Relaxed structures from a DFT study of these cases:
- a Si vacancy with added H near the interface of HfO2 on Si(001)
- a Si vacancy near the interface of HfO2 on Si(001)

They can include metastable forms and reference structures, such as a clean host or a free molecule. Learned potentials proposed many of the starting structures, and made any amorphous part.

A periodic cell (H5Hf39O90Si103, charge +3), relaxed in r2SCAN:
237
Lattice="10.8885 0 0 0 10.8885 0 -0.3885 -0.5417 31.6355" pbc="T T T"
O 1.367 9.353 0.15
O 1.272 4.156 0.23
Si 7.667 8.346 0.375
Si 0.198 10.476 0.44
Si 5.379 10.679 0.444
Si 2.457 3.05 0.54
Si 7.489 3.163 0.704
Si 5.862 4.951 0.734
Si 0.046 5.166 0.674
Si 2.422 8.209 0.676
Si 1.291 1.3 1.691
Si 9.363 9.444 1.689
Si 6.592 1.315 1.817
Si 9.362 3.984 1.91
Si 4.026 4.074 1.935
Si 6.746 6.765 1.896
Si 3.966 9.464 1.887
Si 1.199 6.729 1.975
Si 8.066 -0.042 3.099
Si 10.783 2.58 3.15
Si 2.61 -0.004 3.18
Si 5.339 8.099 3.227
Si 10.68 8.129 3.2
Si 5.29 2.632 3.279
Si 2.648 5.424 3.273
Si 8.12 5.441 3.277
Si 9.419 1.271 4.536
Si 1.257 3.992 4.525
Si 1.217 9.496 4.518
Si 6.727 9.493 4.517
Si 3.953 1.287 4.618
Si 6.708 4.041 4.571
Si 3.979 6.78 4.625
Si 9.446 6.767 4.645
Si 5.364 -0.069 5.915
Si 10.771 -0.06 5.921
Si 2.611 2.673 5.932
Si 8.09 2.665 5.907
Si -0.061 5.372 5.92
Si 5.349 5.399 5.947
Si 2.588 8.148 5.92
Si 8.054 8.14 5.924
Si 1.268 1.299 7.267
Si 6.717 1.307 7.274
Si 3.986 4.031 7.295
Si 9.472 4.015 7.277
Si 1.272 6.742 7.294
Si 6.706 6.787 7.288
Si 3.985 9.479 7.274
Si 9.419 9.469 7.293
Si 8.065 -0.056 8.646
Si 2.642 -0.04 8.63
Si -0.025 2.67 8.643
Si 5.352 2.662 8.643
Si 8.093 5.403 8.585
Si -0.101 8.108 8.639
Si 2.64 5.391 8.665
Si 5.329 8.131 8.656
Si 9.502 1.284 9.942
Si 6.745 4.052 9.942
Si 3.979 1.313 10.028
Si 9.433 6.73 9.984
Si 3.987 6.758 10.024
Si 1.297 9.467 9.973
Si 6.658 9.519 10.031
Si 1.349 3.995 10.063
Si 8.181 2.704 11.216
Si -0.026 -0.049 11.332
Si -0.05 5.38 11.327
Si 5.365 5.365 11.333
Si 8.013 8.085 11.296
Si 5.317 0.02 11.448
Si 2.636 8.14 11.377
Si 2.728 2.648 11.514
Si 9.439 9.429 12.54
Si 6.787 1.501 12.617
Si 9.481 4.025 12.662
Si 1.307 6.715 12.695
Si 6.67 6.723 12.699
Si 1.272 1.287 12.824
Si 3.92 9.512 12.815
Si 4.197 4.012 12.887
Si 8.123 0.009 13.773
Si 10.607 7.944 13.911
Si 7.88 5.142 13.958
Si -0.103 2.692 14.13
Si 2.686 5.34 14.091
Si 5.287 8.077 14.079
Si 6.206 3.26 14.175
Si 2.48 -0.14 14.278
Si 6.738 9.591 15.077
Si 9.224 1.37 15.326
Si 0.963 9.297 15.337
Si 9.303 6.562 15.352
Si 1.3 4.054 15.498
Si 3.835 6.816 15.538
Si 7.216 2.399 16.192
Si 3.362 0.71 16.352
Si 8.058 8.252 16.405
Si 10.285 10.557 16.57
Si 5.56 -0.069 16.654
Si 0.221 5.774 16.688
Si 1.83 7.57 16.667
Si 2.816 2.945 16.961
O 6.523 1.21 17.149
H 7.47 3.527 17.147
Si 4.781 5.42 17.231
O 9.13 9.417 17.206
O 4.107 3.962 17.39
O 6.958 7.569 17.356
O 2.68 0.017 17.726
O 5.239 9.801 17.926
O -0.203 0.218 18.093
H 2.016 8.014 18.072
O -0.14 5.339 18.211
O 2.293 2.668 18.507
O 5.564 5.785 18.564
H 7.715 1.547 18.927
Hf 5.918 8.007 19.02
Hf 3.662 10.061 19.344
Hf 9.172 10.126 19.269
O 7.648 8.944 19.429
Hf 1.054 1.353 19.48
O 3.818 7.931 19.514
O 7.913 0.945 19.665
O 10.568 2.747 19.806
O 8.482 6.09 19.942
O 4.192 1.089 19.992
Hf 10.046 4.801 19.967
O 5.87 3.004 20.092
Hf 3.828 3.224 20.273
O 10.001 8.676 20.335
O 1.905 10.378 20.281
O 2.415 4.679 20.547
Hf 6.766 4.918 20.527
O 5.347 9.777 20.533
O 8.441 3.677 20.614
O 10.313 0.326 20.714
O 6.389 7.136 20.785
Hf 6.061 0.872 20.854
O 2.009 2.077 21.139
O 4.752 5.118 21.106
Hf 3.256 6.705 21.14
Hf 8.221 7.828 21.225
Hf 9.213 1.987 21.448
O 0.229 5.305 21.566
O 1.435 7.704 21.623
Hf 0.562 9.528 21.561
O 7.547 9.952 21.836
O 7.277 1.85 22.21
O 3.975 2.938 22.3
Hf 1.591 3.925 22.334
O 4.178 7.941 22.307
O 6.878 4.943 22.527
O 9.073 6.427 22.496
O 5.041 0.419 22.608
O 10.602 2.859 22.584
Hf 3.041 1.016 22.826
Hf 5.614 9.17 22.801
O 1.194 -0.042 22.997
O 2.986 5.542 22.967
O 10.146 8.798 23.012
Hf 0.095 6.775 23.081
Hf 4.951 4.602 23.274
O 7.341 8.026 23.255
O 9.268 0.746 23.385
O 2.014 2.381 23.784
Hf 8.514 9.798 23.78
Hf 0.172 1.512 24.139
O 0.819 5.069 24.091
Hf 7.797 6.026 24.092
Hf 6.758 1.582 24.186
O 5.941 3.321 24.411
O 1.589 7.771 24.384
O 6.607 10.443 24.399
O 3.219 -0.207 24.509
O 5.687 6.087 24.506
O 4.927 8.665 24.772
O 9.902 6.676 24.902
Hf 2.583 6.044 25.019
O 3.65 4.312 25.122
O 8.514 4.454 25.26
Hf 1.65 9.538 25.417
O 5.09 1.4 25.618
O 0.201 2.876 25.571
O 0.672 0.377 25.743
O 8.797 9.647 25.74
O 7.993 1.576 25.765
Hf 10.489 4.836 25.842
O 7.614 7.097 25.861
Hf 4.724 10.341 25.944
Hf 5.643 7.333 26.145
Hf 4.366 3.063 26.469
O 3.633 6.9 26.519
O 1.385 5.711 26.598
Hf 9.367 7.799 26.642
O 0.31 8.721 26.785
Hf 7.793 3.333 26.937
O 5.946 4.244 26.914
O 3.038 9.521 26.851
O 6.184 9.257 27.053
Hf 7.987 -0.112 27.378
Hf 0.473 1.85 27.413
O 2.492 2.738 27.367
O 9.779 3.431 27.399
O 9.854 6.028 27.561
O 9.805 0.534 27.888
O 4.461 0.356 27.991
O 7.065 1.716 28.026
O 6.114 6.782 28.127
Hf 2.356 6.721 28.205
O 8.865 8.948 28.259
O 1.42 0.251 28.539
O 3.683 5.307 28.688
O 4.735 2.986 28.756
O 7.817 4.346 28.788
Hf -0.087 9.763 28.758
Hf 5.853 4.941 28.922
Hf 3.12 9.975 28.933
O 1.619 8.518 29.043
O 0.531 2.994 29.117
Hf 10.105 4.664 29.085
O 6.904 -0.416 29.217
Hf 2.506 3.644 29.204
O 1.204 5.402 29.216
O 4.317 8.407 29.21
Hf 6.325 8.501 29.245
Hf 5.617 1.205 29.332
O 7.48 7.329 30.466
O 4.406 -0.085 30.646
O 10.227 10.283 30.564
O 2.825 2.389 30.725
H 7.275 2.288 30.846
O 5.344 4.869 30.815
O 9.801 5.134 30.963
H 2.676 7.003 31.138
O 6.093 8.982 31.537

A periodic cell (H5Hf39O90Si103, charge +3), relaxed in r2SCAN:
237
Lattice="10.8885 0 0 0 10.8885 0 -0.3885 -0.5417 31.6355" pbc="T T T"
O 1.271 4.171 0.216
O 1.37 9.372 0.151
Si 7.674 8.357 0.394
Si 0.193 10.487 0.445
Si 5.382 10.687 0.445
Si 2.444 3.054 0.546
Si 7.484 3.172 0.712
Si 5.858 4.96 0.744
Si 0.035 5.172 0.66
Si 2.418 8.221 0.677
Si 1.279 1.312 1.7
Si 9.363 9.46 1.703
Si 6.587 1.325 1.823
Si 9.359 3.997 1.912
Si 4.016 4.084 1.935
Si 6.74 6.778 1.904
Si 3.963 9.476 1.886
Si 1.185 6.74 1.964
Si 8.061 -0.025 3.106
Si 2.607 0.009 3.181
Si 10.776 2.597 3.157
Si 5.334 8.116 3.232
Si 10.679 8.141 3.204
Si 5.284 2.647 3.281
Si 2.637 5.44 3.268
Si 8.117 5.455 3.28
Si 9.412 1.29 4.543
Si 1.25 4.011 4.527
Si 1.213 9.512 4.519
Si 6.721 9.51 4.522
Si 3.947 1.304 4.621
Si 6.702 4.058 4.572
Si 3.968 6.796 4.622
Si 9.44 6.784 4.648
Si 5.358 -0.048 5.918
Si 10.767 -0.042 5.921
Si 2.606 2.694 5.934
Si 8.083 2.685 5.91
Si -0.066 5.392 5.923
Si 5.342 5.419 5.944
Si 2.583 8.166 5.921
Si 8.049 8.16 5.927
Si 1.263 1.32 7.267
Si 6.71 1.33 7.278
Si 9.465 4.036 7.279
Si 3.98 4.054 7.295
Si 1.266 6.764 7.296
Si 6.698 6.807 7.287
Si 3.978 9.501 7.276
Si 9.413 9.492 7.294
Si 2.635 -0.017 8.631
Si 8.061 -0.031 8.648
Si -0.03 2.693 8.643
Si 5.346 2.688 8.644
Si 8.086 5.427 8.585
Si -0.106 8.134 8.64
Si 2.636 5.416 8.666
Si 5.323 8.154 8.656
Si 9.498 1.311 9.943
Si 6.739 4.079 9.945
Si 3.97 1.342 10.026
Si 3.981 6.785 10.025
Si 9.425 6.757 9.981
Si 1.29 9.493 9.976
Si 6.65 9.545 10.029
Si 1.343 4.021 10.062
Si 8.179 2.732 11.216
Si -0.032 -0.019 11.335
Si -0.057 5.409 11.321
Si 5.359 5.394 11.335
Si 8.006 8.113 11.293
Si 5.312 0.052 11.442
Si 2.631 8.168 11.378
Si 2.722 2.678 11.515
Si 9.429 9.459 12.538
Si 6.783 1.53 12.613
Si 9.474 4.061 12.661
Si 1.3 6.738 12.691
Si 6.665 6.756 12.698
Si 1.265 1.322 12.828
Si 3.913 9.551 12.811
Si 4.195 4.038 12.889
Si 8.113 0.038 13.774
Si 10.599 7.972 13.902
Si 7.873 5.176 13.959
Si -0.112 2.73 14.131
Si 2.678 5.364 14.087
Si 5.285 8.122 14.069
Si 6.204 3.284 14.17
Si 2.474 -0.105 14.282
Si 6.728 9.627 15.089
Si 9.213 1.407 15.32
Si 0.948 9.337 15.322
Si 9.299 6.603 15.354
Si 1.298 4.078 15.506
Si 3.817 6.872 15.508
Si 7.207 2.424 16.193
Si 3.35 0.729 16.369
Si 8.069 8.306 16.415
Si 10.284 -0.281 16.556
Si 5.548 -0.037 16.672
Si 0.229 5.819 16.675
Si 1.826 7.623 16.651
Si 2.841 2.979 16.961
H 7.457 3.571 17.126
O 6.471 1.27 17.152
Si 4.743 5.507 17.205
O 9.121 9.487 17.199
O 4.13 4.022 17.285
O 7.005 7.626 17.402
O 2.672 0.064 17.768
O 5.253 9.822 17.953
O -0.18 0.28 18.068
H 2.026 8.066 18.053
O -0.109 5.391 18.208
O 2.387 2.69 18.533
O 5.508 5.902 18.536
H 6.292 2.754 18.97
Hf 5.92 8.028 19.044
Hf 9.149 10.252 19.253
Hf 3.684 10.073 19.36
Hf 1.077 1.367 19.465
O 3.787 7.917 19.525
O 7.628 9.031 19.485
O 5.886 3.315 19.644
O 7.984 0.904 19.839
O 10.617 2.795 19.792
Hf 10.069 4.825 19.943
O 8.532 6.168 19.928
O 4.455 1.069 19.964
Hf 3.859 3.192 20.307
O 9.985 8.754 20.323
O 1.967 10.412 20.321
Hf 6.826 5.049 20.537
O 8.436 3.735 20.591
O 2.437 4.624 20.551
O 5.284 9.606 20.603
O 10.405 0.373 20.692
O 6.435 7.143 20.808
Hf 6.248 0.517 20.898
O 2.112 2.057 21.12
O 4.785 5.052 21.094
Hf 3.232 6.659 21.121
Hf 8.278 7.881 21.236
Hf 9.142 1.982 21.361
O 0.246 5.328 21.541
Hf 0.565 9.542 21.539
O 1.443 7.71 21.62
O 7.444 9.914 21.922
O 7.198 1.847 22.175
O 4.144 2.836 22.294
Hf 1.544 3.897 22.313
O 4.199 7.768 22.361
O 10.597 2.83 22.54
O 6.884 4.944 22.533
O 9.069 6.415 22.484
O 5.047 0.276 22.656
Hf 3.08 0.975 22.846
Hf 5.57 9.045 22.904
O 1.203 -0.051 22.987
O 2.98 5.456 22.955
O 10.103 8.794 22.966
Hf 0.086 6.778 23.079
O 9.24 0.719 23.332
Hf 4.971 4.566 23.284
O 7.361 8.006 23.31
O 2.028 2.372 23.744
Hf 8.495 9.791 23.834
Hf 0.162 1.489 24.081
O 0.798 5.055 24.069
Hf 7.797 6.022 24.098
Hf 6.685 1.549 24.152
O 6.016 3.336 24.45
O 1.579 7.75 24.384
O 3.198 -0.255 24.53
O 5.682 6.072 24.516
O 6.595 10.401 24.5
O 4.885 8.617 24.822
O 9.891 6.668 24.898
Hf 2.579 6.006 25
O 3.656 4.276 25.123
O 8.516 4.442 25.24
Hf 1.64 9.508 25.442
O 0.199 2.842 25.536
O 5.006 1.399 25.559
O 0.634 0.339 25.709
O 7.958 1.546 25.718
Hf 10.479 4.796 25.823
O 8.827 9.614 25.762
O 7.604 7.058 25.895
Hf 4.723 10.327 25.964
Hf 5.631 7.283 26.189
Hf 4.33 3.036 26.494
O 3.612 6.851 26.524
O 1.371 5.668 26.572
Hf 9.361 7.754 26.664
O 0.311 8.669 26.813
Hf 7.752 3.308 26.872
O 5.908 4.237 26.918
O 3.04 9.484 26.868
O 6.18 9.223 27.07
Hf 7.969 -0.135 27.367
Hf 0.444 1.814 27.384
O 2.459 2.717 27.371
O 9.742 3.378 27.358
O 9.843 5.976 27.549
O 9.786 0.5 27.881
O 4.452 0.346 27.977
O 7.026 1.691 27.975
Hf 2.305 6.676 28.192
O 6.098 6.756 28.162
O 8.849 8.914 28.271
O 1.404 0.219 28.514
O 3.642 5.281 28.704
O 4.713 2.966 28.765
O 7.798 4.306 28.762
Hf -0.097 9.739 28.767
Hf 5.831 4.908 28.928
Hf 3.116 9.945 28.937
O 0.482 2.95 29.101
Hf 10.042 4.603 29.068
O 1.622 8.489 29.055
O 6.91 -0.417 29.216
Hf 2.452 3.619 29.212
O 1.155 5.361 29.197
O 4.349 8.429 29.245
Hf 5.609 1.192 29.327
Hf 6.352 8.493 29.262
O 7.506 7.336 30.49
O 4.41 -0.072 30.649
O 10.22 10.283 30.566
O 2.796 2.369 30.727
H 7.259 2.3 30.849
O 5.348 4.867 30.823
O 9.777 5.109 30.944
H 2.67 7.011 31.14
O 6.104 8.994 31.544

A periodic cell (H5Hf39O90Si103, charge +2, net moment 1 μB), relaxed in r2SCAN:
237
Lattice="10.8885 0 0 0 10.8885 0 -0.3885 -0.5417 31.6355" pbc="T T T"
O 1.282 4.158 0.233
O 1.391 9.357 0.153
Si 7.682 8.355 0.375
Si 0.213 10.473 0.433
Si 5.394 10.686 0.443
Si 2.467 3.051 0.54
Si 7.508 3.163 0.711
Si 5.881 4.953 0.73
Si 0.053 5.166 0.669
Si 2.442 8.211 0.681
Si 1.303 1.3 1.692
Si 9.38 9.447 1.694
Si 6.608 1.318 1.824
Si 9.377 3.988 1.919
Si 4.042 4.076 1.933
Si 6.761 6.769 1.896
Si 3.985 9.468 1.891
Si 1.211 6.73 1.973
Si 8.083 -0.038 3.106
Si 2.625 -0.002 3.185
Si 10.8 2.583 3.157
Si 5.356 8.102 3.233
Si 10.697 8.13 3.205
Si 5.306 2.636 3.284
Si 2.663 5.426 3.274
Si 8.134 5.446 3.284
Si 9.437 1.274 4.546
Si 1.276 3.994 4.533
Si 1.234 9.498 4.526
Si 6.745 9.494 4.526
Si 3.969 1.29 4.625
Si 6.724 4.044 4.58
Si 3.994 6.781 4.632
Si 9.463 6.77 4.653
Si 5.381 -0.066 5.925
Si 10.789 -0.058 5.933
Si 2.63 2.677 5.944
Si 8.107 2.667 5.918
Si -0.043 5.375 5.93
Si 2.605 8.149 5.931
Si 8.073 8.143 5.936
Si 5.366 5.402 5.958
Si 1.289 1.302 7.28
Si 6.734 1.308 7.289
Si 4.005 4.033 7.311
Si 9.491 4.016 7.289
Si 1.29 6.744 7.309
Si 6.726 6.787 7.301
Si 4.004 9.481 7.288
Si 9.438 9.47 7.308
Si 2.663 -0.036 8.646
Si 8.114 5.404 8.602
Si 8.083 -0.056 8.663
Si -0.004 2.672 8.658
Si 5.372 2.663 8.662
Si 2.66 5.395 8.682
Si -0.083 8.11 8.658
Si 5.349 8.132 8.671
Si 9.521 1.288 9.956
Si 6.767 4.055 9.962
Si 9.452 6.73 10.007
Si 4.008 6.76 10.044
Si 1.317 9.471 9.99
Si 3.999 1.316 10.052
Si 1.369 3.998 10.083
Si 6.676 9.518 10.051
Si 8.205 2.705 11.235
Si -0.006 -0.043 11.349
Si 8.024 8.078 11.32
Si -0.022 5.386 11.353
Si 5.386 5.367 11.356
Si 2.658 8.148 11.395
Si 5.334 0.016 11.472
Si 2.752 2.657 11.539
Si 9.463 9.421 12.55
Si 6.809 1.5 12.633
Si 9.506 4.025 12.684
Si 1.351 6.71 12.719
Si 6.676 6.727 12.735
Si 1.298 1.29 12.845
Si 3.944 9.505 12.849
Si 4.22 4.023 12.923
Si 8.14 -0.002 13.778
Si 10.643 7.947 13.917
Si 7.898 5.138 13.977
Si 2.745 5.381 14.142
Si 5.26 8.04 14.134
Si -0.066 2.701 14.158
Si 6.232 3.253 14.204
Si 2.501 -0.133 14.306
Si 6.735 9.581 15.068
Si 9.245 1.364 15.322
Si 9.336 6.562 15.346
Si 0.979 9.303 15.361
Si 1.35 4.076 15.518
Si 3.895 6.77 15.688
Si 7.251 2.376 16.204
Si 3.385 0.738 16.383
Si 8.077 8.249 16.376
Si 10.287 10.553 16.568
Si 5.575 -0.087 16.67
Si 0.252 5.796 16.692
Si 1.859 7.59 16.682
Si 2.867 2.995 17.011
Si 5.143 5.228 17.147
O 6.557 1.182 17.16
H 7.536 3.474 17.182
O 9.128 9.413 17.202
O 6.983 7.547 17.316
O 4.104 3.976 17.602
O 2.689 0.038 17.749
O 5.254 9.784 17.95
O -0.219 0.208 18.1
H 1.973 8.047 18.093
O -0.139 5.347 18.208
O 2.25 2.661 18.515
O 5.678 5.754 18.619
H 7.694 1.521 18.904
Hf 5.918 7.922 18.965
Hf 9.139 10.116 19.263
O 7.614 8.93 19.413
Hf 3.677 10.053 19.356
Hf 1.043 1.332 19.468
O 3.836 7.936 19.516
O 7.892 0.943 19.662
O 10.556 2.741 19.799
O 8.484 6.102 19.941
O 4.169 1.113 19.996
Hf 10.042 4.802 19.952
O 5.858 3.008 20.096
Hf 3.802 3.258 20.186
O 9.982 8.676 20.33
O 1.911 10.371 20.29
O 2.394 4.694 20.533
Hf 6.75 4.933 20.481
O 8.429 3.683 20.586
O 5.306 9.831 20.615
O 10.3 0.319 20.707
O 6.373 7.152 20.789
Hf 6.042 0.928 20.851
O 1.982 2.077 21.129
O 4.737 5.131 21.086
Hf 3.258 6.711 21.124
Hf 8.205 7.825 21.215
Hf 9.217 1.999 21.426
O 0.216 5.296 21.562
O 1.424 7.702 21.612
Hf 0.548 9.527 21.55
O 7.564 9.943 21.83
O 7.292 1.872 22.203
O 3.93 2.973 22.256
Hf 1.601 3.92 22.317
O 4.172 7.943 22.31
O 6.858 4.955 22.51
O 9.065 6.429 22.494
O 5.073 0.509 22.647
O 10.602 2.857 22.579
Hf 3.042 1.034 22.78
Hf 5.613 9.183 22.77
O 1.19 -0.048 22.992
O 2.98 5.551 22.956
O 10.149 8.794 23.017
Hf 0.09 6.769 23.065
Hf 4.938 4.603 23.238
O 7.323 8.021 23.248
O 9.272 0.736 23.377
O 2.02 2.368 23.775
Hf 8.511 9.795 23.766
Hf 0.173 1.504 24.118
Hf 6.72 1.57 24.149
O 0.818 5.065 24.083
Hf 7.778 6.022 24.071
O 5.907 3.31 24.389
O 1.584 7.767 24.375
O 6.599 10.426 24.392
O 3.224 -0.224 24.475
O 5.67 6.074 24.504
O 4.92 8.651 24.769
O 9.899 6.667 24.894
Hf 2.579 6.041 25.002
O 3.628 4.305 25.108
O 8.504 4.446 25.242
Hf 1.653 9.542 25.387
O 5.072 1.391 25.614
O 0.196 2.868 25.557
O 0.672 0.373 25.735
O 7.958 1.562 25.748
O 8.793 9.64 25.732
Hf 10.48 4.827 25.823
O 7.606 7.087 25.852
Hf 4.721 10.329 25.922
Hf 5.635 7.324 26.131
Hf 4.352 3.059 26.444
O 3.624 6.888 26.519
O 1.374 5.701 26.584
Hf 9.363 7.792 26.622
O 0.307 8.717 26.774
O 3.034 9.519 26.836
Hf 7.781 3.32 26.909
O 5.935 4.233 26.899
O 6.186 9.254 27.046
Hf 7.976 -0.117 27.358
Hf 0.465 1.841 27.395
O 2.481 2.731 27.358
O 9.765 3.416 27.383
O 9.847 6.018 27.549
O 9.799 0.523 27.873
O 4.458 0.349 27.983
O 7.064 1.714 28.021
O 6.107 6.774 28.123
Hf 2.329 6.702 28.184
O 8.857 8.937 28.248
O 1.416 0.242 28.53
O 4.725 2.982 28.747
O 3.666 5.303 28.693
Hf -0.089 9.753 28.736
O 7.809 4.34 28.772
Hf 5.842 4.93 28.906
Hf 3.121 9.964 28.915
O 1.623 8.503 29.029
O 0.516 2.981 29.107
Hf 10.081 4.649 29.069
O 6.906 -0.416 29.209
Hf 2.491 3.634 29.193
O 1.185 5.386 29.205
O 4.344 8.43 29.226
Hf 6.347 8.498 29.232
Hf 5.61 1.201 29.317
O 7.502 7.339 30.468
O 10.239 10.263 30.555
O 4.417 -0.07 30.654
O 2.822 2.389 30.72
O 5.366 4.864 30.81
H 7.301 2.288 30.855
O 9.801 5.117 30.956
H 2.695 7.004 31.144
O 6.111 8.991 31.542

A periodic cell (H5Hf39O90Si103, charge +2, net moment 1 μB), relaxed in r2SCAN:
237
Lattice="10.8885 0 0 0 10.8885 0 -0.3885 -0.5417 31.6355" pbc="T T T"
O 1.277 4.174 0.222
O 1.39 9.377 0.154
Si 7.685 8.367 0.393
Si 0.206 10.486 0.438
Si 5.395 10.695 0.443
Si 2.452 3.059 0.548
Si 7.501 3.175 0.719
Si 5.874 4.963 0.74
Si 0.04 5.176 0.657
Si 2.436 8.225 0.684
Si 1.288 1.315 1.702
Si 9.376 9.465 1.706
Si 6.599 1.331 1.83
Si 9.37 4.005 1.922
Si 4.029 4.089 1.935
Si 6.752 6.784 1.904
Si 3.98 9.484 1.891
Si 1.195 6.744 1.965
Si 8.076 -0.019 3.114
Si 2.619 0.015 3.187
Si 10.79 2.602 3.166
Si 5.349 8.121 3.239
Si 10.693 8.146 3.211
Si 5.297 2.654 3.287
Si 2.651 5.445 3.271
Si 8.128 5.464 3.289
Si 1.266 4.017 4.537
Si 1.227 9.518 4.529
Si 6.736 9.515 4.532
Si 3.96 1.311 4.629
Si 9.426 1.296 4.554
Si 6.715 4.064 4.583
Si 3.982 6.802 4.631
Si 9.454 6.791 4.658
Si 5.372 -0.042 5.929
Si 10.782 -0.035 5.935
Si 2.622 2.701 5.947
Si 8.097 2.692 5.924
Si -0.051 5.399 5.935
Si 2.598 8.172 5.934
Si 8.065 8.167 5.94
Si 5.356 5.426 5.958
Si 1.279 1.327 7.283
Si 6.724 1.335 7.293
Si 9.481 4.043 7.293
Si 3.996 4.061 7.313
Si 1.28 6.771 7.313
Si 6.715 6.813 7.303
Si 3.994 9.507 7.292
Si 9.429 9.498 7.311
Si 2.654 -0.008 8.65
Si 8.105 5.433 8.604
Si 8.076 -0.026 8.667
Si -0.012 2.7 8.661
Si 5.364 2.694 8.665
Si 2.652 5.424 8.685
Si -0.091 8.14 8.661
Si 5.34 8.159 8.674
Si 9.512 1.32 9.96
Si 6.757 4.087 9.966
Si 3.998 6.792 10.048
Si 9.443 6.762 10.008
Si 1.307 9.503 9.995
Si 3.988 1.35 10.053
Si 1.36 4.029 10.084
Si 6.665 9.549 10.051
Si 8.198 2.741 11.238
Si 8.014 8.112 11.319
Si -0.016 -0.009 11.354
Si -0.031 5.42 11.352
Si 5.377 5.401 11.361
Si 2.648 8.18 11.4
Si 5.326 0.053 11.469
Si 2.744 2.693 11.543
Si 6.8 1.536 12.633
Si 9.45 9.456 12.55
Si 9.496 4.068 12.687
Si 1.342 6.739 12.724
Si 6.667 6.765 12.737
Si 1.285 1.332 12.849
Si 3.933 9.549 12.846
Si 4.214 4.056 12.928
Si 8.129 0.036 13.78
Si 10.628 7.978 13.913
Si 7.887 5.178 13.984
Si 2.74 5.414 14.15
Si 5.253 8.09 14.126
Si -0.078 2.747 14.161
Si 6.226 3.287 14.204
Si 2.489 -0.092 14.306
Si 6.721 9.625 15.075
Si 9.229 1.41 15.319
Si 0.963 9.344 15.345
Si 9.321 6.609 15.358
Si 1.344 4.108 15.532
Si 3.888 6.83 15.674
Si 7.235 2.404 16.213
Si 3.363 0.766 16.395
Si 8.073 8.312 16.392
Si 10.286 -0.281 16.55
Si 5.552 -0.049 16.678
Si 0.257 5.849 16.684
Si 1.857 7.648 16.669
Si 2.894 3.037 17.011
Si 5.153 5.332 17.131
O 6.495 1.243 17.165
H 7.509 3.523 17.17
O 9.117 9.49 17.191
O 7.008 7.631 17.374
O 4.14 4.041 17.488
O 2.666 0.088 17.782
O 5.251 9.806 17.957
O -0.191 0.273 18.07
H 1.973 8.118 18.077
O -0.106 5.402 18.21
O 2.355 2.683 18.549
O 5.66 5.852 18.619
H 6.28 2.737 18.967
Hf 5.919 7.977 19.016
Hf 9.131 10.241 19.244
Hf 3.682 10.052 19.353
Hf 1.069 1.345 19.45
O 3.799 7.902 19.521
O 7.613 9.014 19.477
O 5.909 3.231 19.711
O 7.975 0.897 19.833
O 10.607 2.787 19.785
Hf 10.066 4.823 19.932
O 8.532 6.179 19.927
O 4.419 1.059 19.963
Hf 3.834 3.203 20.242
O 9.977 8.749 20.314
O 1.965 10.4 20.324
O 2.415 4.628 20.541
Hf 6.803 5.059 20.476
O 8.427 3.741 20.566
O 5.262 9.624 20.632
O 10.394 0.364 20.688
O 6.424 7.16 20.829
Hf 6.228 0.549 20.884
O 2.093 2.052 21.111
O 4.768 5.051 21.072
Hf 3.232 6.65 21.098
Hf 8.27 7.873 21.225
Hf 9.14 1.99 21.335
O 0.235 5.314 21.542
Hf 0.555 9.534 21.528
O 1.431 7.699 21.608
O 7.435 9.923 21.917
O 7.206 1.855 22.166
O 4.117 2.847 22.256
Hf 1.548 3.887 22.299
O 4.184 7.763 22.354
O 10.595 2.822 22.534
O 6.865 4.955 22.506
O 9.065 6.41 22.482
O 5.065 0.315 22.67
Hf 3.078 0.98 22.803
O 2.977 5.45 22.944
Hf 5.569 9.04 22.862
O 1.196 -0.064 22.984
O 10.098 8.786 22.962
Hf 0.083 6.769 23.065
Hf 4.965 4.556 23.246
O 9.237 0.71 23.332
O 7.352 8.001 23.303
O 2.03 2.356 23.733
Hf 8.487 9.785 23.818
Hf 0.159 1.478 24.063
Hf 6.668 1.537 24.123
O 0.799 5.047 24.062
Hf 7.78 6.01 24.073
O 6.001 3.324 24.427
O 1.577 7.743 24.375
O 3.201 -0.269 24.503
O 5.668 6.057 24.508
O 6.588 10.391 24.502
O 4.885 8.603 24.805
O 9.892 6.658 24.891
Hf 2.58 5.998 24.981
O 3.642 4.264 25.111
O 8.51 4.433 25.224
Hf 1.644 9.508 25.416
O 0.195 2.833 25.523
O 4.997 1.391 25.55
O 0.637 0.336 25.704
O 7.94 1.536 25.709
Hf 10.474 4.788 25.806
O 8.823 9.605 25.751
O 7.598 7.043 25.883
Hf 4.727 10.315 25.933
Hf 5.626 7.273 26.169
Hf 4.32 3.028 26.475
O 3.609 6.838 26.518
O 1.367 5.657 26.558
Hf 9.357 7.746 26.643
Hf 7.745 3.298 26.85
O 0.31 8.664 26.801
O 5.901 4.224 26.905
O 3.041 9.476 26.85
O 6.181 9.216 27.06
Hf 7.962 -0.14 27.346
O 9.734 3.368 27.346
Hf 0.438 1.805 27.367
O 2.451 2.707 27.363
O 9.841 5.968 27.54
O 9.782 0.488 27.868
O 4.451 0.339 27.964
O 7.029 1.689 27.971
Hf 2.288 6.659 28.169
O 6.093 6.749 28.154
O 8.844 8.903 28.258
O 1.402 0.21 28.505
O 7.793 4.302 28.749
O 3.631 5.275 28.704
Hf -0.099 9.728 28.746
O 4.706 2.96 28.758
Hf 5.824 4.899 28.912
Hf 3.118 9.933 28.912
O 1.626 8.474 29.04
O 0.473 2.939 29.092
Hf 10.029 4.592 29.054
O 6.912 -0.42 29.203
Hf 2.443 3.61 29.201
O 1.145 5.348 29.186
Hf 6.367 8.488 29.246
Hf 5.604 1.184 29.309
O 4.369 8.444 29.256
O 7.52 7.344 30.491
O 10.23 10.265 30.556
O 4.422 -0.059 30.652
O 2.794 2.372 30.725
O 5.366 4.863 30.816
H 7.287 2.301 30.861
O 9.78 5.097 30.938
H 2.688 7.014 31.148
O 6.119 9.004 31.548
